Computed values

At the LAK on r2SCAN geometries level, an In atom (bonded to 5 O and 1 H; to 5 O without the defect; 2.39 Å from the defect) at an O vacancy holding two H (charge +2; as one H on metal and a hydroxyl; the missing O was bonded to 1 In, 1 Ga and 1 Zn; nearest metals Ga at 1.8 Å, In at 2.4 Å, Zn at 2.5 Å, Zn at 3.0 Å and Ga at 3.6 Å) in amorphous form of InGaZnO$_{4}$ (remark: such values missed their lab check, which had only other elements; a learned potential made the glass) shows a quadrupole coupling constant C_Q of ¹¹⁵In of -321 MHz.